Simulation summary

Crystal, Symmetry, measured, Functional, Result
zirconium tetrachloride, Fdd2, "ZrCl4 (monoclinic, P2/c): density 2.8 g/cm³", r²SCAN+D4, density 2.96 g/cm³
H6MnNaSr2, Fm-3m, -, r²SCAN+rVV10, density 3.85 g/cm³; energy above competing phases 42 meV/atom; cohesive energy 2.70 eV/atom
Ge2PdS2, R-3, -, DFT-r2SCAN, density 5.16 g/cm³; cohesive energy 3.87 eV/atom; states at Fermi level 0.127 per eV per atom
PoSn, R-3m, -, r²SCAN+rVV10, density 7.78 g/cm³; energy above competing phases -49 meV/atom; cohesive energy 3.11 eV/atom; states at Fermi level 0.05 per eV per atom
InSe6Ta3, P-62m, -, DFT-r2SCAN, density 7.24 g/cm³; energy above competing phases -1 meV/atom; cohesive energy 5.02 eV/atom; states at Fermi level 0.49 per eV per atom
IN9Rb4, P4/mbm, -, r²SCAN+rVV10, density 3.31 g/cm³; energy above competing phases 0 meV/atom; cohesive energy 3.87 eV/atom
KNaTe, Pnma, -, DFT-r2SCAN, density 3.09 g/cm³; energy above competing phases -39 meV/atom; cohesive energy 2.61 eV/atom
Cr2Se4Y, C2/m, -, DFT-HSE06, density 5.14 g/cm³